1. hexagonal Fe1 Ni3 (P63/mmc): r2SCAN total magnetic moment per atom 1.3 μB per atom [lab value: Fe1 Ni3 (Cu3Au type, Pm-3m): saturation moment per atom = 1.2 μB (ordered, approximate)]
2. monoclinic Rh2 Se5 Si1 (P2/m): r2SCAN+rVV10 total magnetic moment per atom 0.0 μB per atom
3. hexagonal Bi1 Mn2 Sb1 (P-6m2): r2SCAN total magnetic moment per atom 1.9 μB per atom
4. ZrRu2O7 (C2/c): r2SCAN+rVV10 total magnetic moment per atom 0.0 μB per atom
5. OsSb2O7 (Cmmm): r2SCAN+rVV10 total magnetic moment per atom 0.0 μB per atom
6. ZnMnF4 (I41md): r2SCAN+U total magnetic moment per atom 0.0 μB per atom
7. half-Heusler ScPdBi: r2SCAN total magnetic moment per atom 0.0 μB per atom
8. monoclinic As3 Au1 Si1 Sn2 (Cm): r2SCAN+rVV10 total magnetic moment per atom 0.0 μB per atom
9. monoclinic Au5 Cr1 (C2/m): r2SCAN total magnetic moment per atom 0.0 μB per atom
10. monoclinic Ho1 Ni1 Pb5 (Cm): r2SCAN (remark: 4f moments left out) total magnetic moment per atom 0.0 μB per atom
11. tetragonal As1 Bi1 In2 (I-42d): r2SCAN+rVV10 total magnetic moment per atom 0.0 μB per atom
12. cubic Cr1 Ge2 V1 (Fm-3m): r2SCAN total magnetic moment per atom 0.2 μB per atom
13. cubic Co1 Ir1 Mn1 Si1 (F-43m): r2SCAN total magnetic moment per atom 1.4 μB per atom
14. triclinic Ag2 Hf1 O5 Pt1 (P-1): r2SCAN total magnetic moment per atom 0.0 μB per atom
15. Ti4MnIn3 (P4/mmm): r2SCAN total magnetic moment per atom 0.1 μB per atom
16. InGaSbSe (P-3m1): r2SCAN+rVV10 total magnetic moment per atom 0.0 μB per atom
17. orthorhombic Ta1 Te5 Y2 (Pnma): r2SCAN+rVV10 (remark: the magnetic order is undecided) total magnetic moment per atom 0.1 μB per atom
18. rucklidgeite (PbBi2Te4) (R-3m): r2SCAN+rVV10 total magnetic moment per atom 0.0 μB per atom
19. orthorhombic triphosphorus pentanitride (Pnnm): r2SCAN total magnetic moment per atom 0.0 μB per atom
20. tetragonal Ag2 Cd1 Ge1 Te4 (I-42m): r2SCAN+rVV10 total magnetic moment per atom 0.0 μB per atom
21. rhombohedral Co3 Fe5 Ni2 (R-3m): r2SCAN total magnetic moment per atom 2.2 μB per atom
22. monoclinic Cr3 La1 Sn1 (P21/m): r2SCAN total magnetic moment per atom 0.0 μB per atom
23. cubic In2 Si1 (Fm-3m): r2SCAN total magnetic moment per atom 0.0 μB per atom
24. La2ScN3 (Pmmn): r2SCAN total magnetic moment per atom 0.0 μB per atom